Calculated properties

When TiN/HfO$_2$ (1.9 nm)/SiO$_2$ (0.7 nm) stack with 3 N in the O plane, 4 Ga in the contact plane and 1 O in the second plane is calculated with LDA, the threshold voltage is -0.751 V, the log10 of the gate leakage is 0.357 A/cm², the effective work function is 3.45 eV and the work of separation is 5.44 J/m².

When V2Mo2O11 [Imm2] is calculated with r²SCAN+rVV10, the energy of formation is -2.25 eV/atom.